Computed values

[r2SCAN+rVV10] Sb_5 cluster on the clean TaC(100) surface, energetically preferred flat adsorption geometry: minimum Sb-Sb interatomic distance in the cluster = 2.84 Å, shortest distance to a surface C atom = 2.18 Å, Σq_Bader over the cluster atoms = -0.84 e, net Hirshfeld spin moment of the cluster = 0.0 μB, cluster–substrate binding energy excluding the relaxation of the detached cluster (positive = bound) = 8.09 eV
[r2SCAN+rVV10] Ag(111)-supported Sb4 cluster, energetically preferred flat adsorption geometry: minimum Sb-Sb interatomic distance in the cluster = 2.92 Å, shortest distance to a surface Ag atom = 2.85 Å, Σq_Bader over the cluster atoms = 0.17 e, net Hirshfeld spin moment of the cluster = 0.0 μB, cluster–substrate binding energy excluding the relaxation of the detached cluster (positive = bound) = 5.69 eV